Computed values

Crystal; Space group; System; Method; Result; experimental value
fluorite-type PtAl2; Fm-3m; -; r2SCAN meta-GGA; "a 5.901 Å; ρ 8.050 g/cm^3; average distance from each atom to its closest neighbor 2.555 Å; shortest interatomic distance 2.555 Å"; a = 5.922 Å (cubic), density 7.963 g/cm³ (X-ray)
CdI₂ (cadmium(II) iodide); R3̄m, #166; -; PBE+D3(BJ); "a 4.244 Å; lattice parameter c 61.30 Å; ρ 5.723 g/cm^3; average distance from each atom to its closest neighbor 3.001 Å; average spacing between adjacent layers 6.811 Å"; CdI2 (phase not stated): density 5.64 g/cm³
NbSiC₂; P6₃mc, #186; -; GGA-PBEsol; "a 3.184 Å; lattice parameter c 11.06 Å; ρ 4.958 g/cm^3; average distance from each atom to its closest neighbor 1.954 Å; shortest interatomic distance 1.918 Å"; -
RuAl; P4/mmm; Ga substituting for Al, under -2.4% of biaxial strain in the (001) plane, 1 in 16; GGA-PBEsol; "a 2.905 Å; lattice parameter c 3.052 Å; avg. dopant–NN distance (8 neighbors) 2.553 Å; change in cell volume per atom 0.058 %"; -
Ru₂LaKO₆; Amm2, #38; -; GGA-PBEsol; "a 7.362 Å; unit-cell parameter b 3.215 Å; lattice parameter c 10.14 Å"; -
rutile HfO2; P42/mnm; -; GGA-PBE; "a 4.876 Å; lattice parameter c 3.240 Å; ρ 9.075 g/cm^3; average distance from each atom to its closest neighbor 2.104 Å; shortest interatomic distance 2.104 Å"; HfO2 (phase not stated): density 10.2 g/cm³
NiCu2Au; P2/m; Li substituting for Au, 25% Li; DFT-LDA; "a 4.378 Å; unit-cell parameter b 2.590 Å; lattice parameter c 8.511 Å; avg. dopant–NN distance (12 neighbors) 2.536 Å; change in cell volume per atom -3.165 %"; -
Co₄CrTi; F4̄3m, #216; W(Ti), 1 in every 4 substituted; GGA-PBE; "a 6.597 Å; avg. dopant–NN distance (16 neighbors) 2.753 Å; change in cell volume per atom -0.881 %"; -
Zn2SSe; R3m; Bi substituting for Zn (next to 3 S and 1 Se), 1 in 14; GGA-PBEsol; "a 3.947 Å; lattice parameter c 19.20 Å; avg. dopant–NN distance (4 neighbors) 2.814 Å; change in cell volume per atom 3.868 %"; -
CoFe₅; Cmmm, #65; Ni(Co), 25% Ni doping; GGA-PBE; "a 2.835 Å; unit-cell parameter b 4.019 Å; lattice parameter c 12.05 Å; avg. dopant–NN distance (8 neighbors) 2.461 Å; change in cell volume per atom -0.059 %"; -
MnCdSe₂; Cm, #8; P(Se) (next to 3 Cd and 1 Mn), 1 in every 16 substituted; r2SCAN meta-GGA; "a 7.329 Å; unit-cell parameter b 4.270 Å; lattice parameter c 7.225 Å; avg. dopant–NN distance (4 neighbors) 2.470 Å; change in cell volume per atom -1.153 %"; -
Ga₂PAs; P3m1, #156; -; GGA-PBE; "a 3.964 Å; lattice parameter c 6.535 Å"; -
In4AsP3; P-43m; Se substituting for As, 1 in 4; r2SCAN meta-GGA; "a 5.978 Å; avg. dopant–NN distance (4 neighbors) 2.732 Å; change in cell volume per atom 1.246 %"; -
SnGeO₂; P4/nmm, #129; -; rev-vdW-DF2; "a 3.730 Å; lattice parameter c 9.224 Å"; -
SnPtS4; C2/m; -; PBE+D3(BJ); "a 12.48 Å; unit-cell parameter b 3.615 Å; lattice parameter c 6.256 Å; ρ 5.984 g/cm^3; average distance from each atom to its closest neighbor 2.427 Å; conventional unit-cell parameter β 119.6 degrees"; -
SnHfO₄; P2₁/m, #11; -; GGA-PBEsol; "a 5.437 Å; unit-cell parameter b 3.445 Å; lattice parameter c 7.529 Å; ρ 8.673 g/cm^3; average distance from each atom to its closest neighbor 2.038 Å; conventional unit-cell parameter β 101.2 degrees"; -
CsLiMoO4; F-43m; Pb substituting for Li, 1 in 4; GGA-PBEsol; "a 8.791 Å; avg. dopant–NN distance (4 neighbors) 2.315 Å; change in cell volume per atom 14.39 %"; -
AlGaIn₂As₄; R3m, #160; -; GGA-PBEsol; "a 4.159 Å; lattice parameter c 40.79 Å"; -
SnGe₂SeTe₂; Cm, #8; Bi(Te) (site 1 of 2), 1 in every 8 substituted; r2SCAN meta-GGA; "a 7.902 Å; unit-cell parameter b 4.165 Å; lattice parameter c 10.29 Å; avg. dopant–NN distance (6 neighbors) 3.081 Å; change in cell volume per atom -0.582 %"; -
GeSi5N8; Pm; -; r2SCAN meta-GGA; "a 7.659 Å; unit-cell parameter b 2.934 Å; lattice parameter c 7.684 Å"; -
Zn₃CdS₂Te₂; Cmm2, #35; -; r2SCAN meta-GGA; "a 8.280 Å; unit-cell parameter b 8.372 Å; lattice parameter c 5.834 Å"; -
CoFeLa₂Si₂; P4̄m2, #115; Pt(Co), 1 in every 4 substituted; GGA-PBEsol; "a 3.998 Å; lattice parameter c 7.237 Å; avg. dopant–NN distance (4 neighbors) 2.429 Å; change in cell volume per atom 1.129 %"; -
B2 YAu; Pm-3m; -; GGA-PBEsol; a 3.551 Å; a = 3.559 Å (CsCl type, 298 K)
Al₇Ni; P1̄, #2; -; GGA-PBEsol; "a 2.822 Å; unit-cell parameter b 4.768 Å; lattice parameter c 9.066 Å"; -